Computed values

Y₃NTe₃ [P2₁/c, monoclinic]
functional: r2SCANh
total magnetic moment per atom: 0.00 μB per atom

ZnC2Se2O6F6 [R-3]
functional: HSE06+D3
mean atomic volume: 14.3 Å³/atom